First-principles data

crystal, symmetry, case, method, remark, result
SrSb2Te10, C2221, -, r2SCAN, -, ΔHf -0.3 eV per atom
Lu2Al3C3N (10-10) surface, "P63/mmc, #194", -, r2SCAN, -, E_surf 1.9 J m-2
Li4Zr3S8, "R-3m, #166", -, r2SCAN, -, ΔHf -1.7 eV per atom
BiAsTeSeS (01-18) surface, "R3m, #160", -, r²SCAN+rVV10, perhaps lowered by a distortion, E_surf 0.3 J m-2
Th3PoO8, Cm, (111) surface, r2SCAN, -, E_surf 0.9 J m-2
HgCd2Zn2, R-3m, -, r²SCAN+rVV10, -, plasma frequency along the a axis 8.46 eV; plasma frequency ωp along b 8.46 eV; Drude plasma frequency for E ∥ c 8.44 eV; maximum plasma frequency over all directions 8.46 eV
Ni2BeSi3, P-4m2, -, r2SCAN, -, magnetic moment per atom 0.0 μ_B/atom
Ba4ZrN4, "P-1, #2", temperature: 300, r2SCAN, -, lattice thermal conductivity κL in the c direction at 300 K from the phonon BTE with the r2SCAN functional 1.08 W m-1 K-1